{"formula": "gas-phase ion-pair formation e⁻ + SiCl(NHMe) → SiCl⁻ + NHMe⁺ (rearranged) + e⁻", "xc": "CCSD(T)//ωB97X-D3(BJ)", "remark": "not checked against measurements", "Eth (thermochemical, 0 K) [eV]": 9.04}
{"formula": "Ir at the Pd site of monolayer PdSe2 in the pentagonal phase (free-standing)", "xc": "HSE06", "remark": "such values missed their lab check", "(+/0) defect level above the top of the valence band [eV]": -0.25, "(+/0) defect level below the bottom of the conduction band [eV]": 2.46, "ε(+1/0) vs. vacuum [eV]": -6.23, "(0/−) defect level above the top of the valence band [eV]": 1.43, "(0/−) defect level below the bottom of the conduction band [eV]": 0.78, "ε(0/-1) vs. vacuum [eV]": -4.54}
{"formula": "amorphous SiO2 with a surface Si-CH3 density of 4.1 nm⁻²", "case": "etch step (*O)3Si(CH3) + H2O(g) → (*O)2Si(CH3)(OH) + *OH (H2O breaking the Si-O back bond), Si site with initial Si-O bond lengths of 1.62, 1.64 and 1.67 Å and Si-C of 1.85 Å, cleavage of the 1.62 Å bond, 1.45 nm² surface cell", "xc": "r2SCAN+rVV10", "remark": "one patch of a glass that a learned potential made; one site of one small amorphous model", "Si-O distance at the transition state (a bond that the reaction forms) [Å]": 1.86, "O-H distance at the transition state (a bond that the reaction forms) [Å]": 1.08, "oxygen–hydrogen separation in the transition state for the bond that breaks [Å]": 1.41, "silicon–oxygen separation in the transition state for the bond that breaks [Å]": 1.83, "lower bound for the imaginary wavenumber at the transition state [cm^-1]": 474}
{"formula": "a Si dangling bond (backed by three O) with added H near the interface of nitrided SiO2 on Si(110)", "case": "6.1 Å into the amorphous SiO2 from interface 1", "xc": "HSE06", "remark": "one site in one model", "net spin magnetic moment in charge state 0 [μB]": 0.00}
{"formula": "reaction MoH2(Cp)* → MoH2* + (Cp)* on Mo(111)", "xc": "RPBE//rev-vdW-DF2", "energy barrier for the surface reaction from the adsorbed initial state [eV]": 1.24}
{"formula": "the gas-phase reaction Al(CH3CH(CH3)O)(CH3)2 + SiF(OH)(OSiH3)2 → Al(OSiF(OSiH3)2)(CH3)2 + CH3CH(CH3)OH", "case": "second reactant: a molecular model of a silanol beside a fluoride; surface modeled: silica", "xc": "ωB97X-D3(BJ)", "length of the newly formed H–O bond in the second product [Å]": 0.96, "Mayer bond order of the new H-O bond in the second product": 0.98}
{"formula": "gaseous Rh(OH)", "case": "name: hydroxorhodium", "xc": "PBE0-D3(BJ)//ωB97X-D3(BJ)", "remark": "not checked against measurements; a ground state's spin is unsure; not a one-electron transition, so may not be a spectrum's first strong band", "vertical photodetachment energy of the anion [eV]": 1.07}
{"formula": "the reaction C2H2* → 2 CH* on Rh(111) precovered with 4.0 N per nm²", "case": "1.01 nm² cell", "xc": "harmonic transition-state theory on optB88-vdW//rev-vdW-DF2", "remark": "the same calculation in rev-vdW-DF2 missed its lab check on clean surfaces' barriers; the saddle has no imaginary mode on a rigid slab; any barrier to entering the layer is left out; DFT didn't follow the whole path", "log10 γ (reaction probability per gas-phase collision with the surface, no blocking by the layer, 300 °C)": 0.0}